Simulation summary

According to DFT (r2SCAN), ZrO2 in the polar orthorhombic Pca2_1 structure with Y replacing 6.25% and Ge replacing 3.12% of the cations, charge-balanced by vacancies on 1.56% of the O sites (0 GPa, Zr29Y2GeO63 quasirandom supercell, single configuration) has an average clamped static dielectric constant of 27.2, a static dielectric constant for E ∥ a (long axis), clamped cell of 21.7, a constant-strain static dielectric constant, b-axis component of 28.0 and a static dielectric constant along the polar c axis at fixed strain of 31.8.

According to DFT (r2SCAN), polar orthorhombic Hf0.5Zr0.5O2 (Pca2₁) with N on 3.12% of anion sites, charge-compensated by vacancies on 1.56% of O sites (0 GPa, Hf16Zr16O61N2 quasirandom supercell, single configuration) has an average clamped static dielectric constant of 23.4, a static dielectric constant for E ∥ a (long axis), clamped cell of 20.6, a constant-strain static dielectric constant, b-axis component of 24.7 and a static dielectric constant along the polar c axis at fixed strain of 24.8.

According to DFT-PBEsol, HfO2:Ce (Pca2₁, Ce on 12.5% of cation sites) ((001) film, 0% biaxial strain, one Hf28Ce4O64 SQS) (remark: not checked against measurements) has an average clamped static dielectric constant of 25.1, a static dielectric constant perpendicular to the film plane at constant strain of 26.1, a mean optical dielectric constant of 5.50, a static dielectric constant for E ∥ a (long axis), clamped cell of 22.1, a constant-strain static dielectric constant, b-axis component of 26.9 and a static dielectric constant along the polar c axis at fixed strain of 26.1.

At the r2SCAN+rVV10 with PBEsol's Born charges and ε∞ level, (In, Sb) co-doped anatase TiO2 (4 In_Ti + 4 Sb_Ti in 8 f.u.) (energetically most favorable arrangement found, stress-free cell (I-4m2), referred to ideal anatase axes with a ≤ b, mechanically clamped single-domain response at 0 K) (remark: this method missed its lab check) shows a mean static relative permittivity of 10.0, a static dielectric constant along a of 10.3, a static relative permittivity along the b axis of 10.3 and an εc(0) of 9.44.